Calculated properties

Task: estimate the rVV10 result for an isolated sheet of NbZr3Te8 (R-3m, No. 166) (1-layer).
Answer: cleavage energy 0.39 J m-2

Q: What does r²SCAN+rVV10 give for an isolated sheet of CuTlSe (P4/nmm, No. 129) (number of layers: 2)?
A: The cleavage energy is 0.44 J m-2.

Task: estimate the rVV10 result for an isolated sheet of ordered W0.5Mo0.5S0.5Se1.5 (Pmc21, No. 26) (1-layer).
Answer: cleavage energy 0.46 J m-2

Q: What does PET-OMat-S+D3(BJ) (machine-learned potential) give for an isolated sheet of BiSb3Se4Te2 (Cm, No. 8) (number of layers: 2)?
A: The cleavage energy is 0.38 J m-2.

Q: What does rVV10 give for a sheet of Mg2VI6 (C2/m) (1 layer)?
A: The cleavage energy is 0.26 J m-2.

Q: What does PET-OMat-S+D3(BJ) (machine-learned potential) give for an isolated sheet of ordered Hf0.5Zr0.5Se1.5Te0.5 (C2/m, No. 12) (1-layer)?
A: The cleavage energy is 0.42 J m-2.

Task: estimate the rVV10 result for an isolated sheet of Bi2PoSe2 (R3m, No. 160) (number of layers: 2).
Answer: cleavage energy 0.56 J m-2

Task: estimate the rVV10 result for an isolated sheet of VHf3Se6Te2 (Pm, No. 6) (1-layer).
Answer: cleavage energy 0.40 J m-2